Q: What does DFT (r2SCAN) give for KInCl4 (I41/a) (remark: doubtful)?
A: The hole effective mass mh* harmonically averaged over directions is 2.832 m₀.

Q: What does DFT (r2SCAN) give for rhombohedral ordered Si1.5Ge1.5N4 (#166)?
A: The hole effective mass mh* harmonically averaged over directions is 0.645 m₀.

Task: estimate the hybrid DFT (HSE06) result for rhombohedral HgGeF6 (#148) (remark: doubtful).
Answer: hole effective mass mh* harmonically averaged over directions 2.597 m₀

Task: estimate the DFT (r2SCAN) result for Mg2CdHg4S7 (R3m).
Answer: hole effective mass mh* harmonically averaged over directions 0.265 m₀

Task: estimate the DFT (r2SCAN) result for rhombohedral Ag3NbSeTe3 (#160).
Answer: hole effective mass mh* harmonically averaged over directions 0.467 m₀

Q: What does DFT (r2SCAN) give for rhombohedral BeCd3ZnTe5 (#160)?
A: The hole effective mass mh* harmonically averaged over directions is 0.276 m₀.

Q: What does PBEsol+D3 give for monoclinic BiPTe2I2 (#6)?
A: The hole effective mass mh* harmonically averaged over directions is 0.394 m₀.

Q: What does DFT (PBEsol) give for monoclinic BaPbCdO2Cl2 (#8)?
A: The hole effective mass mh* harmonically averaged over directions is 1.914 m₀, the Voigt–Reuss–Hill shear modulus is 16.15 GPa, the E_VRH is 42.44 GPa, the ν (Hill average) is 0.314 and the aggregate compressional wave velocity VP is 3.169 km/s.

Task: estimate the r²SCAN+D3(BJ) result for trigonal AlAsSiS (#156).
Answer: hole effective mass mh* harmonically averaged over directions 0.496 m₀

Task: estimate the DFT (PBEsol) result for rhombohedral BaSr2In4O9 (#155) (remark: doubtful).
Answer: hole effective mass mh* harmonically averaged over directions 1.943 m₀

Task: estimate the r²SCAN+D3(BJ)-ATM result for orthorhombic CdInAlO4 (#74) (remark: doubtful).
Answer: hole effective mass mh* harmonically averaged over directions 1.447 m₀

Task: estimate the DFT (PBEsol) result for cubic TiRhBi (#216).
Answer: hole effective mass mh* harmonically averaged over directions 0.612 m₀, Voigt–Reuss–Hill shear modulus 44.71 GPa, E_VRH 121.2 GPa, second-order elastic constant C11 201.4 GPa and second-order elastic constant C12 108.2 GPa

Task: estimate the DFT (PBEsol) result for orthorhombic K2PtS2 (#36) (remark: doubtful).
Answer: hole effective mass mh* harmonically averaged over directions 1.838 m₀

Task: estimate the r²SCAN+D4 result for rhombohedral ordered Hg0.25Cd0.75S0.25Te0.75 (#160) (remark: doubtful: the gap is so narrow that the bands may be inverted).
Answer: hole effective mass mh* harmonically averaged over directions 0.103 m₀

Q: What does DFT (r2SCAN) give for tetragonal Mg2PbSe4 (#121)?
A: The hole effective mass mh* harmonically averaged over directions is 0.476 m₀.

Q: What does EV93 give for monoclinic NaHSe (sodium hydrogen selenide) (#11) (remark: doubtful)?
A: The hole effective mass mh* harmonically averaged over directions is 0.825 m₀.